First-principles data

Ta5B6 (Cmmm), N substituting for B (site 3 of 3), 8.33% N by r2SCAN -> density of states within about 0.4 eV of the Fermi level 0.262 states/eV per atom